Simulation summary

We ran GGA-PBEsol on AlNW2 (P6_3/mmc, No. 194) and found that its theoretical density is 13.42 g/cm^3, its mean NN distance is 2.321 Å, its unit-cell edge length a is 2.811 Å, its c-axis length is 14.78 Å and its ⟨d⟩ from the W site to its 3 NNs is 2.168 Å.
We ran GGA-PBEsol on ScMn2AlC (P4/mmm) (spins alternating (110) planes) and found that its theoretical density is 5.047 g/cm^3 and its mean NN distance is 2.125 Å.